tetragonal Al2RhTa (space group P4/mmm, tetragonal) (lattice parameters set to TaRhCo2 values) was studied in RPBE, where its density of states within about 0.2 eV of the Fermi level equals 0.468 states/eV per atom and its mean Fermi velocity equals 5.393 10⁵ m/s.
trigonal NbRuN2 (space group P-3m1, trigonal) was studied in AM05 (remark: doubtful: it includes the strain energy of another functional's geometry), where its formation energy equals -0.11 eV/atom.
Within PET-OMat-S (machine-learned potential), CsCl-type LaMg (uniaxial strain ε = +1% along [001]) is found to have an energy relative to the unstrained cell of 0.107 meV/atom and a uniaxial stress, positive in tension of 0.119 GPa.
Within WC, CsCl-type AlTi is found to have a density of states within about 0.2 eV of the Fermi level of 1.164 states/eV per atom and a mean Fermi velocity of 2.757 10⁵ m/s.
trigonal InScN2 (space group P3m1, trigonal) was studied in GGA-PBEsol, where its elastic Debye temperature equals 381.6 K.
hexagonal Co6TaTi (space group P-6m2, hexagonal) was studied in GGA-PBEsol, where its density equals 10.69 g/cm³, its mean distance to the nearest neighbour equals 2.441 Å, its lattice constant a equals 5.064 Å, its lattice constant c equals 4.073 Å and its mean distance from the Ta site to its 12 nearest neighbours equals 2.544 Å.
orthorhombic CaGe (space group Cmcm, orthorhombic) was studied in PW91, where its density of states within about 0.2 eV of the Fermi level equals 0.424 states/eV per atom.
3C-SiC (space group F-43m, cubic) (uniaxial strain ε = +2% along [001]) was studied in GFN1-xTB (tight binding) (remark: doubtful), where its hole mass (harmonic mean over directions) equals 0.734 m_e. As measured, unstrained SiC (3C, F-43m) has a hole mass of 0.45 m_e.